Computed values

formula; symmetry; theory; scandium 3d occupation number per atom; EF-referenced center of mass of the occupied Sc 3d partial DOS [eV]; cobalt 3d occupation number per atom; EF-referenced center of mass of the occupied Co 3d partial DOS [eV]; copper 3d occupation number per atom; EF-referenced center of mass of the occupied Cu 3d partial DOS [eV]
Sc4Co2CuZn; R-3m; r2SCAN; 2.0; -1.68; 7.9; -1.89; 9.7; -3.37